Computed values

bare Si(100), with buckled dimers (p(2×2)), band of the rock of CH3 bonded to C (mixed with the rock of CH3 bonded to N; rock of CH2 bonded to C and N; the highest in wavenumber of 4 such; one mode per cell) at the reacting site after the step Hf(NEtMe)4 → Hf(NEtMe)3* + NEtMe*, 1.2 nm² cell
functional: DFT-PBEsol
remark: not checked against measurements; the product may have lower forms; rough, from few k-points
IR intensity per cell summed over both in-plane directions: 45 km/mol

SiO2(101) (α-cristobalite, 4.9 single silanols/nm²), band of the O-H stretch of hydrogen-bonded OH bonded to Si (the higher in wavenumber of 2 such; one mode per cell) at the reacting site after the step O-SiH2I* + H2O → O-SiH2(OH)* + HI (earlier: SiH2I2 binds at O-H and loses I as HI), simulation cell of 1.6 nm²
functional: DFT-PBEsol
remark: not checked against measurements; the product may have lower forms; rough, from few k-points
IR intensity per cell summed over both in-plane directions: 540 km/mol